FeGeSbO₆ (space group #102) by r2SCAN+U => effective mass of electrons 4.90 m0
RbTlIBr (space group #123) by r2SCAN+rVV10 => effective mass of electrons 0.41 m0
Na₂AsS₃ (space group #12) by r2SCAN => effective mass of electrons 0.99 m0
Sm(IO₃)₃·2H₂O (space group #2) by r2SCAN+rVV10 => effective mass of electrons 2.20 m0
triclinic tungsten(VI) oxide by r2SCAN => effective mass of electrons 0.51 m0 [measured: WO3 (P21/c): electron mass = 0.9 m_e (298 K, approximate value)]
C₁₈H₁₆BNO₄ (space group #9) by r2SCAN+rVV10 => effective mass of electrons 31.00 m0
KTa(PO4)2 (space group P-3) by r2SCAN => effective mass of electrons 2.80 m0
Rb₂MgVF₆ (space group #225) by r2SCAN+U => effective mass of electrons 0.48 m0
CdIn₂SiAs₄ (space group #121) by r2SCAN+rVV10 => effective mass of electrons 0.06 m0
BaSr₂In₂O₆ (space group #107) by r2SCAN => effective mass of electrons 0.36 m0
RbPdI₂Br₆ (space group #1) by r2SCAN+rVV10 => effective mass of electrons 1.50 m0
PtC₄O₂N₂H₁₀Cl₂ (space group #2) by r2SCAN+rVV10 => effective mass of electrons 3.30 m0